Calculated properties

crystal	space group	system	functional	vacuum work function [eV]
Th3OsTe2	#62	(101) slab	r2SCAN	4.0